| compound | space group | case | theory | substitution energy [eV] |
|---|---|---|---|---|
| In$_{6}$Te$_{2}$Se$_{3}$S | P3m1 | Sn$_{In}$ defect (site 6 of 6), 1 in 18 | rev-vdW-DF2 | 0.82 |
| A15 SnMo$_{3}$ | - | Sc$_{Mo}$ defect, 1 in 24 | PET-MAD-S 1.6 (machine-learned potential) | -0.63 |
| InPdZr$_{6}$ | Pm-3 | Pb$_{In}$ defect, 1 in 4 | r2SCAN+SOC | 0.06 |
| VBiMnO$_{5}$ | P1 | Cu$_{Mn}$ defect, 1 in 4 | HSE06 | 3.00 |